Computed values

Crystal & Symmetry & Case & Method & Remark & Result \\
\hline
AgCuBa2As2 & Amm2 & - & PET-MAD-S 1.6 (machine-learned potential) & - & shear modulus (VRH average) 18.69 GPa; VRH Young's modulus 48.49 GPa; frequency of the highest optical mode at Γ in the computed cell 302.3 cm^-1; νH 0.297; longitudinal sound velocity vl (polycrystalline) 3.477 km s⁻¹; aggregate shear-wave velocity VS 1.869 km s⁻¹ \\
Pd8Pt3Mg2 & P-1 & Pt_Pd⁰ center (next to 2 Mg, 8 Pd and 2 Pt), 26-atom cell, μi = μi(pure element) & HSE06 & doubtful: it includes the strain energy of another functional's geometry & energy of formation 0.03 eV \\
YVO4 & I41/amd & Lu substituting for V, 1 in 6 & PBEsol & - & net μ_spin per cell 2.001 Bohr magnetons; maximum spin magnetic moment on a single atom 0.391 Bohr magnetons \\
ordered In0.8Ga0.2P0.4As0.6 & C2 & (100) surface, 18.7 Å thick & HISS & - & electron affinity 3.42 eV \\
ordered Hf1.5Ti2.5CN2 & P1 & - & HISS & - & calculated energy band gap 0.00 eV \\
Au2Sb & P63/mmc & (11-20) surface, 4.2 Å film & rev-vdW-DF2 & doubtful & mean density of states in a window of roughly ±0.2 eV centred on EF 0.605 states/eV per atom \\
Y2LaMg2 & Cmcm & - & PET-OMat-S (machine-learned potential) & - & ΔHf -0.07 eV/atom \\
Al7Ag & Fm-3m & Cd_Ag center, 1 out of 4 & mBEEF & doubtful & mean density of states in a window of roughly ±0.4 eV centred on EF 0.323 states/eV per atom \\
ordered Ca2NCl0.5I0.5 & R-3m & - & HSE06 & - & atomic volume 20.9 Å³ per atom \\
Si & P2221 & As substituting for Si (site 7 of 7), 1 in 36 & GAM & doubtful: it includes the strain energy of another functional's geometry & energy of substitution 0.88 eV \\
Ti3Al & P63/mmc & (10-11) surface, 13.5 Å film & HSE06 & - & vacuum work function 3.93 eV \\
NiRu & P3m1 & (11-20) surface, 3.9 Å thick & HSE06 & - & mean density of states in a window of roughly ±0.2 eV centred on EF 0.359 states/eV per atom; spin polarization near the Fermi level 6.47 %; maximum spin magnetic moment on a single atom 2.179 Bohr magnetons \\